We ran r2SCAN shifted to the HSE06 gap on CsNi(CN)2Cl (space group I4/mmm) and found that its refractive index at 589 nm (across c) is 1.80 and its refractive index at 589 nm (along c) is 1.78.

When the Ta-Ni-Al compound Ta2Ni3Al (space group P6_3/mmc, no. 194) is calculated with r2SCAN meta-GGA, the shear modulus is 102 GPa, the Young's modulus is 263 GPa, the Poisson ratio is 0.29, the density is 11.8 g/cm³, the hydrostatic bulk modulus is 211 GPa and the universal anisotropy index is 0.04.